Sr2MgIn2 [P4/mbm], (100) surface, 7.9 Å film by r²SCAN -> electronic density of states near the Fermi level (within about 0.2 eV) 0.730 states/eV per atom
MgHf$_{2}$Ir$_{3}$ [P4/mmm, no. 123], (1 0 1) face, 12.0 Å film by DFT-LDA -> electronic density of states near the Fermi level (within about 0.2 eV) 0.482 states/eV per atom
CdSn$_{2}$As$_{2}$ [R-3m, no. 166] by r²SCAN -> electronic density of states near the Fermi level (within about 0.2 eV) 0.270 states/eV per atom
Ti3Cu2 [I4/mmm], (110) surface, 8.7 Å film by HSEsol -> electronic density of states near the Fermi level (within about 0.2 eV) 0.660 states/eV per atom
SrNiCu2 [R-3m], (10-10) surface, 5.9 Å film by WC (remark: doubtful) -> electronic density of states near the Fermi level (within about 0.2 eV) 0.685 states/eV per atom
YbGa [Pm-3m], (110) surface, 5.0 Å film by WC (remark: doubtful) -> electronic density of states near the Fermi level (within about 0.2 eV) 2.741 states/eV per atom
RuCo$_{2}$Ni$_{2}$ [C2/m, no. 12], (1 0 0) face, 7.2 Å film by r²SCAN -> electronic density of states near the Fermi level (within about 0.2 eV) 1.127 states/eV per atom, spin polarization around the Fermi energy -55.12 %, largest atomic spin magnetic moment 1.939 μ_B
Ti$_{2}$VC [P6$_{3}$/mmc, no. 194], (11-20) face, 5.9 Å film by r²SCAN+rVV10 -> electronic density of states near the Fermi level (within about 0.2 eV) 0.930 states/eV per atom
Pd$_{2}$Ge [I4/mmm, no. 139], (1 0 1) face, 13.3 Å film by DFT-LDA -> electronic density of states near the Fermi level (within about 0.2 eV) 0.298 states/eV per atom
L10 VRh by GGA-PBEsol -> electronic density of states near the Fermi level (within about 0.2 eV) 1.064 states/eV per atom, ⟨v$_{F}$⟩ 4.492 10⁵ m/s
Sc$_{2}$PdCu$_{2}$ [I4/mmm, no. 139], (1 0 0) face, 9.9 Å film by HSE -> electronic density of states near the Fermi level (within about 0.2 eV) 0.321 states/eV per atom
LaYAgCu [F-43m, no. 216] by GGA-PBEsol -> electronic density of states near the Fermi level (within about 0.2 eV) 0.838 states/eV per atom, ⟨v$_{F}$⟩ 3.569 10⁵ m/s, VRH shear modulus G 21.39 GPa, aggregate Young's modulus Y (VRH) 58.02 GPa, elastic stiffness coefficient c$_{11}$ 91.24 GPa, elastic stiffness coefficient c$_{12}$ 55.37 GPa
ZrTa$_{2}$Si$_{2}$ [P4/mbm, no. 127], (1 0 0) face, 10.3 Å film by HSE -> electronic density of states near the Fermi level (within about 0.2 eV) 0.506 states/eV per atom
MgHf$_{2}$Zr [P4mm, no. 99], (1 1 0) face, 8.8 Å film by r²SCAN -> electronic density of states near the Fermi level (within about 0.2 eV) 0.943 states/eV per atom
Nb$_{4}$VMn$_{5}$ [P4/mmm, no. 123] by r²SCAN+rVV10 -> electronic density of states near the Fermi level (within about 0.2 eV) 0.281 states/eV per atom
LaCoNiP$_{2}$, (100)-oriented slab, about 8 Å thick, with Y for the outermost La by HSE -> electronic density of states near the Fermi level (within about 0.2 eV) 0.375 states/eV per atom
Y$_{6}$GaAs$_{2}$, (10-10)-oriented slab, about 14 Å thick (on the ordered crystal's own axes), with Sc for the outermost Y by HSE -> electronic density of states near the Fermi level (within about 0.2 eV) 0.655 states/eV per atom
MnNiSe$_{2}$ [P-3m1, no. 164] by r²SCAN (remark: doubtful) -> electronic density of states near the Fermi level (within about 0.2 eV) 0.483 states/eV per atom
SrMg$_{2}$InGe [I4mm, no. 107] by DFT-LDA -> electronic density of states near the Fermi level (within about 0.2 eV) 0.282 states/eV per atom
V$_{2}$Pd [P4/nmm, no. 129], (1 0 0) face, 5.9 Å film by r²SCAN (remark: doubtful) -> electronic density of states near the Fermi level (within about 0.2 eV) 0.670 states/eV per atom, spin polarization around the Fermi energy 42.22 %, largest atomic spin magnetic moment 2.072 μ_B
CaNiSi2 [P63/mmc] by HSE -> electronic density of states near the Fermi level (within about 0.2 eV) 0.238 states/eV per atom
WAu [Pm-3m] by r²SCAN -> electronic density of states near the Fermi level (within about 0.2 eV) 1.188 states/eV per atom, ⟨v$_{F}$⟩ 3.828 10⁵ m/s
InGa2Sn [P4/nmm], (101) surface, 4.1 Å film by GGA-PBEsol (remark: doubtful) -> electronic density of states near the Fermi level (within about 0.2 eV) 0.528 states/eV per atom
La$_{5}$As$_{4}$S [I4/mmm, no. 139], (1 1 0) face, 12.1 Å film by HSE -> electronic density of states near the Fermi level (within about 0.2 eV) 0.201 states/eV per atom
SrZn, (001)-oriented slab, about 12 Å thick, with Hg for the outermost Zn by r²SCAN -> electronic density of states near the Fermi level (within about 0.2 eV) 0.847 states/eV per atom
HfTi$_{2}$C$_{2}$N [P3m1, no. 156], (11-20) face, 7.8 Å film by r²SCAN -> electronic density of states near the Fermi level (within about 0.2 eV) 0.270 states/eV per atom
CaInAs [P4/nmm, no. 129], (1 1 0) face, 11.7 Å film by WC -> electronic density of states near the Fermi level (within about 0.2 eV) 0.270 states/eV per atom
Sr$_{2}$In$_{3}$Bi$_{2}$ [C2/m, no. 12], (1 1 0) face, 9.5 Å film by TM -> electronic density of states near the Fermi level (within about 0.2 eV) 0.442 states/eV per atom
LaGa$_{4}$Al [Cmcm, no. 63], (1 1 0) face, 8.6 Å film by HSE (remark: doubtful) -> electronic density of states near the Fermi level (within about 0.2 eV) 0.188 states/eV per atom
Ca$_{3}$Mg$_{3}$In$_{2}$Ga [P-62m, no. 189] by GGA-PBEsol (remark: doubtful) -> electronic density of states near the Fermi level (within about 0.2 eV) 0.527 states/eV per atom
SnAu, (110) film, about 15 Å thick, with Al for the outermost Sn by GGA-PBEsol -> electronic density of states near the Fermi level (within about 0.2 eV) 0.462 states/eV per atom
RuFeIr$_{3}$, (001)-oriented slab, about 10 Å thick (on the ordered crystal's own axes), with Co for the outermost Ir by r²SCAN (remark: doubtful) -> electronic density of states near the Fermi level (within about 0.2 eV) 0.991 states/eV per atom, spin polarization around the Fermi energy -6.69 %, largest atomic spin magnetic moment 3.083 μ_B